Computed values

Ni₃V₂O₈ (nickel orthovanadate) (P2₁/c)
functional: r²SCAN+U
bulk elastic modulus: 97 GPa
expt.: Ni3V2O8 (orthorhombic kagome staircase, Cmce): bulk modulus 139 GPa (298 K, third-order Birch-Murnaghan fit, synchrotron X-ray diffraction)

W2SiO6 (Pnma)
functional: r²SCAN+U
bulk elastic modulus: 138 GPa

Sc₃HfN₃ (Pm3̄m)
functional: r2SCAN
bulk elastic modulus: 194 GPa

CuAu2TaTe4 (P-42m)
functional: r²SCAN+rVV10
bulk elastic modulus: 35 GPa